First-principles data

We ran RPBE//rev-vdW-DF2 on the CH3C(C)CHC(CH3)CHO + O → CH3C(C)CHC(CH3)CO + OH reaction with all species adsorbed on Ru(0001) (remark: a lower path, on which other bonds change too, may exist) and found that its Ea relative to separately adsorbed reactants is 1.57 eV.
We ran r2SCAN+rVV10//rev-vdW-DF2 on the C2H2 + O → CHC + OH reaction with all species adsorbed on Ir(211) (remark: the same calculation in rev-vdW-DF2 missed its lab check) and found that its Ea relative to separately adsorbed reactants is 2.06 eV.
We ran RPBE//rev-vdW-DF2 on the elementary step *Al(CH3)3F + *MoF5 → *Al(CH3)2F + *Mo(CH3)F5 on the Mo(321) surface (remark: a bond is so stretched that an adsorbate may be little more than its pieces; the barrier may be far too high, as the path may not begin at the reactant's lowest pose; only an estimate, as no saddle converged) and found that its Ea relative to separately adsorbed reactants is 1.58 eV.
We ran r2SCAN+rVV10//rev-vdW-DF2 on the reaction HCOOH* + Cl* → HCOO* + HCl* on Rh(111) (remark: the same calculation in rev-vdW-DF2 missed its lab check; the slab's lower magnetic state isn't used) and found that its Ea relative to separately adsorbed reactants is 1.01 eV.